Simulation summary

## ZrBe2C2 (P-3m1)
DFT-r2SCAN results
computed band gap: 0.0 eV

## Ba2Mg2Zn2B3As4N3 (P321, No. 150)
DFT-r2SCAN results
computed band gap: 1.2 eV

## K2Zn3O4 (C2/c)
DFT-r2SCAN results
bulk modulus: 60 GPa

## KBa2Y(CN2)4 (P422, No. 89)
DFT-r2SCAN results
shear modulus: 33 GPa
Young's modulus: 85 GPa

## Al3GeP2 (I-4m2, No. 119)
DFT-r2SCAN results
net moment: 0.0 μB/atom

## RbCu3Te2 (P-3m1)
DFT-HSE06 results
computed least direct gap: 2.16 eV
computed band gap with spin-orbit coupling: 1.94 eV

## Zr4BN (Imma, No. 74), (110) surface plane
DFT-PBEsol results
surface energy: 1.8 J/m2

## Ag2O3 (Fdd2, No. 43), no spin
DFT-HSE06 results
energy of formation: 0.3 eV/atom
measured: Ag2O3 (Fdd2): formation enthalpy 33.9 kJ/mol (298 K)

## CoNi2Zn (Fm-3m, No. 225)
DFT-r2SCAN results
shear modulus: 49.2 GPa
Young's modulus: 136 GPa

## EuHf17(CN2)9N17F (P3m1)
DFT-HSE06 results
computed band gap: 1.5 eV

## TaRe2C2 (P6_3/mmc, No. 194)
DFT-r2SCAN results
bulk modulus: 372 GPa

## NaBiCd4O4(BO3)2 (Pnma, No. 62), (010) surface plane
DFT-r2SCAN results
surface energy: 0.8 J/m2

## Ta2Si3As (P3_112, No. 151)
DFT-r2SCAN results
net moment: 0.0 μB/atom

## Co3AlO6 (R3, No. 146)
DFT-r2SCAN results
net moment: 0.0 μB/atom

## C4H4I2 (P-1, No. 2)
DFT-HSE06 results
computed band gap: 3.5 eV

## Zr3Pd3Sb4 (I-43d)
DFT-r2SCAN results
bulk modulus: 123 GPa